Calculated properties

Formula & Space group & Theory & Remark & Incompressibility [GPa] \\
\hline
BaAgSi2P3 & P21/m & MACE-MPA-0 (machine-learned potential) & - & 35 \\
Cd$_{6}$HfO$_{8}$ & Fm$\bar{3}$m & HISS & - & 137 \\
Ni$_{3}$Cu$_{2}$Pt & C2/m & SevenNet-0 (machine-learned potential) & - & 184 \\
NaCdAs & F$\bar{4}$3m & SOGGA & - & 46 \\
Pb$_{2}$GeSn & Pmm2 & DFT (LDA) & - & 43 \\
Zr$_{4}$Cu$_{3}$PdAl$_{4}$ & P2/m & EAM (force field) & - & 116 \\
HgTlF$_{6}$ & P$\bar{1}$ & rVV10 & - & 30 \\
In$_{2}$Ga$_{2}$BSb$_{5}$ & I$\bar{4}$m2 & MACE-MPA-0 (machine-learned potential) & - & 49 \\
TaRu$_{2}$Si & P4/mmm & PET-MAD-S 1.6 (machine-learned potential) & - & 220 \\
MgPt$_{2}$In & P4/mmm & PET-OMat-S (machine-learned potential) & - & 134 \\
GaAl6N4As3 & R3m & SevenNet-0 (machine-learned potential) & doubtful: it relaxed to a cell whose proportions differ from the given one's by over 8% & 94 \\
Sc$_{2}$InN$_{3}$ & P2$_{1}$/m & DFT-PBEsol & - & 201 \\
Be$_{2}$SbN$_{3}$ & Cmc2$_{1}$ & DFT-PBEsol & - & 171 \\
Nb2IrPt5 & I4/mmm & MACE-MPA-0 (machine-learned potential) & - & 266 \\
MgSc$_{2}$Hf & P4/mmm & DFT-PBEsol & - & 62 \\
Hg2Zn3S2Se3 & R3m & PET-OMat-S (machine-learned potential) & - & 53 \\